First-principles data

formula	symmetry	system	functional	remark	result
orthorhombic C3CaMg	Pmn21	-	r2SCAN	-	E_form -0.14 eV per atom
RbCrCl3	C2/c	-	HSEsol	not the ground state	magnetic moment 0.80 μB per atom
monoclinic Br5Fr2Na3	C2/m	neutral oxygen at an interstitial site, 30-site supercell	HSE06	doubtful	computed largest energy gap near the Fermi level 2.690 eV
(0001) rhombohedral AuPd3Sb8 surface	R-3	11.3 Å thin film	PBEsol	-	WF 4.39 eV